Calculated properties

Within rVV10, MnGaGe (P4/nmm) (-2.4% biaxial strain in the (100) plane) is found to have an average DOS within approximately ±0.2 eV of the Fermi level of 0.589 states/eV per atom, a spin polarization near the Fermi level of -41.46 % and a largest single-site spin moment (m_max) of 1.824 Bohr magnetons. Measurements on unstrained MnGaGe (Cu2Sb type, P4/nmm) find an ordered moment of 1.66 μB (for Mn, M(I) site).

Within WC, Ta2V2GeSi (P4mm) is found to have an average DOS within approximately ±0.2 eV of the Fermi level of 0.555 states/eV per atom.

Within HSE12+SOC, Sr2TiAlO6 (Fm-3m) (on the lattice of Sr2ZrAlO6) is found to have an average DOS within approximately ±0.2 eV of the Fermi level of 0.344 states/eV per atom.

Within optPBE-vdW, TaZn7 (Fm-3m) is found to have an average DOS within approximately ±0.2 eV of the Fermi level of 0.320 states/eV per atom.

InLiSn (F-43m) was studied in WC, where its average DOS within approximately ±0.2 eV of the Fermi level equals 0.426 states/eV per atom and its average Fermi velocity equals 11.31 10⁵ m/s.

Within DFT (LDA), Hf2AlSi2 (Immm) (-0.8% biaxial strain in the (010) plane) is found to have an average DOS within approximately ±0.2 eV of the Fermi level of 0.401 states/eV per atom.

Within optB88-vdW, VAu4 (I4/mmm) (-1.5% biaxial strain in the (001) plane) is found to have an average DOS within approximately ±0.2 eV of the Fermi level of 0.633 states/eV per atom.

ZrAuCd2 (P4/mmm) (on the lattice of ZrAuIn2) was studied in DFT-r2SCAN, where its average DOS within approximately ±0.2 eV of the Fermi level equals 0.914 states/eV per atom and its average Fermi velocity equals 4.223 10⁵ m/s.

HfPbS3Te (P3m1) was studied in r²SCAN+rVV10, where its average DOS within approximately ±0.2 eV of the Fermi level equals 0.374 states/eV per atom.

LaPtNiGa (R3m) was studied in r²SCAN+rVV10, where its average DOS within approximately ±0.2 eV of the Fermi level equals 0.593 states/eV per atom and its average Fermi velocity equals 4.781 10⁵ m/s.

Ta5W4 (P-3m1) was studied in HISS, where its average DOS within approximately ±0.2 eV of the Fermi level equals 0.616 states/eV per atom.

MgIrCu2 (P4/mmm) was studied in PBEsol+SOC, where its average DOS within approximately ±0.2 eV of the Fermi level equals 0.531 states/eV per atom and its average Fermi velocity equals 4.864 10⁵ m/s.